First-principles data

## CdBrF (Imma)
DFT (r2SCAN) results
enthalpy of formation: -1.7 eV atom⁻¹

## TcCrK₂O₆ (Fm3̄m)
DFT (r2SCAN) results
enthalpy of formation: -1.9 eV atom⁻¹

## Sn₃Pt₆Mg₅Y (P31m)
DFT (PBE) results
enthalpy of formation: -0.8 eV atom⁻¹

## Co₂BaN₂ (I4/mcm)
DFT (PBE) results
enthalpy of formation: -0.4 eV atom⁻¹

## CaCO₃ (P321)
DFT (r2SCAN) results
enthalpy of formation: -2.4 eV atom⁻¹
experimental value: CaCO3 (calcite, R-3c): formation enthalpy -1206.9 kJ/mol, or -2.5017 eV/atom

## MgCO₃ (Pnma)
DFT (r2SCAN) results
enthalpy of formation: -2.2 eV atom⁻¹
experimental value: MgCO3 (R-3c): formation enthalpy -1095.8 kJ/mol (298 K)

## C₄H₆S₄ (P1̄)
r2SCAN+D4 results
enthalpy of formation: 0.0 eV atom⁻¹

## VTaCa₂O₆ (P2₁/c)
DFT (PBE) results
enthalpy of formation: -2.9 eV atom⁻¹

## OsK₃N₃ (Cmcm)
r2SCAN+rVV10 results
enthalpy of formation: -0.3 eV atom⁻¹

## quaternary Heusler SnNiCoMn
DFT (r2SCAN) results
enthalpy of formation: -0.2 eV atom⁻¹

## MoZnO₄ (P3₁21)
r2SCAN+D4 results
enthalpy of formation: -2.0 eV atom⁻¹
experimental value: MoZnO4 (P-1): formation enthalpy -1.9687 eV/atom

## MgB₄N₄ (P3̄m1)
DFT (PBE) results
enthalpy of formation: -0.8 eV atom⁻¹

## Mg₅BaSb₄ (I4̄), spin polarisation off
r2SCAN+rVV10 results
enthalpy of formation: -0.7 eV atom⁻¹

## CeZr4N5 (R-3m)
DFT (r2SCAN) results
enthalpy of formation: -1.9 eV atom⁻¹

## BOF (P3m1)
r2SCAN+rVV10 results
enthalpy of formation: -2.7 eV atom⁻¹
experimental value: B3O3F3 (phase not stated): formation enthalpy -2454 kJ/mol (298.15 K, solution calorimetry)

## GaSO₄F (C2/m)
r2SCAN+rVV10 results
enthalpy of formation: -1.9 eV atom⁻¹

## NbNa₇SiSe₈ (P1)
DFT (r2SCAN) results
enthalpy of formation: -1.1 eV atom⁻¹

## GaInMgTe₄ (I4̄)
HSEsol results
enthalpy of formation: -0.6 eV atom⁻¹

## cubic double perovskite AgCs₂SbI₆
DFT (r2SCAN) results
enthalpy of formation: -1.0 eV atom⁻¹

## Li2Pt(OH)6 (R3)
r2SCAN+rVV10 results
enthalpy of formation: -1.3 eV atom⁻¹

## Mn₂CuF₆ (P2)
r2SCAN+U results
enthalpy of formation: -2.5 eV atom⁻¹

## AlSbO4 (P-421m)
DFT (r2SCAN) results
enthalpy of formation: -2.3 eV atom⁻¹

## GaNi₂U (P6₃/mmc)
DFT (r2SCAN) results
enthalpy of formation: -0.4 eV atom⁻¹

## La4Pt3Ge4 (Cm)
DFT (r2SCAN) results
enthalpy of formation: -1.1 eV atom⁻¹

## NaKRbSb (F4̄3m)
HSEsol results
enthalpy of formation: -0.5 eV atom⁻¹

## AuNa₅F₄ (R3̄m)
r2SCAN+rVV10 results
enthalpy of formation: -2.4 eV atom⁻¹

## VTl₂CsS₄ (I4̄2m)
DFT (PBE) results
enthalpy of formation: -0.8 eV atom⁻¹

## double perovskite MoScSr₂O₆
DFT (r2SCAN) results
enthalpy of formation: -3.1 eV atom⁻¹

## Ir₃V₉Si₄ (P4̄m2)
DFT (r2SCAN) results
enthalpy of formation: -0.6 eV atom⁻¹

## KTe (I4/mcm)
DFT (r2SCAN) results
enthalpy of formation: -1.0 eV atom⁻¹

## Sn₃RhCo₂Hf₃ (P6̄2m)
DFT (r2SCAN) results
enthalpy of formation: -0.5 eV atom⁻¹

## KNi2Te3 (R-3m)
DFT (r2SCAN) results
enthalpy of formation: -0.4 eV atom⁻¹